First-principles data

r2SCAN meta-GGA predicts that the recoil ejection of F from the surface of Si(111) with singly terminated top-layer atoms (5.2 per nm² carrying F instead of Cl, any others keeping Cl) (outward normal impulse on the fluorine atom, bound to 1 surface silicon atom and recessed 0.45 Å from the highest atom, 1.15 nm² simulation cell at 0 K) has a pre-kick F-Si surface-attachment bond length of 1.61 Å and a net Bader charge of the kicked fluorine atom prior to recoil of -0.85 e.